| compound | symmetry | method | remark | enthalpy of mixing ΔH_mix from the P4/mmm end members Ti2NbIn and Ti2HfIn [meV per atom] |
|---|---|---|---|---|
| intermetallic Ti6Hf2NbIn3 | Cmmm, no. 65 | optB88-vdW | doubtful: it includes the strain energy of another functional's geometry | 5.66 |